- rhombohedral V3Br8 (R-3m): r²SCAN+U+rVV10 magnetisation 0.28 T, spin polarisation at Fermi level 100 %
- cubic Bi5Gd3O12 (I-43m): DFT-r2SCAN magnetisation 0.24 T